Computed values

Task: estimate the PET-MAD-S 1.6 (machine-learned potential) result for a neutral Y-site vacancy (V(Y)) (next to 4 Pd and 4 Zn) in ZnPd2Y3 (P-3m1) (36-atom supercell, referenced to the pure elements).
Answer: defect formation energy 1.8 eV

Task: estimate the r2SCAN result for RhCu3Ga3 (P63/m).
Answer: volume 13 Å³/atom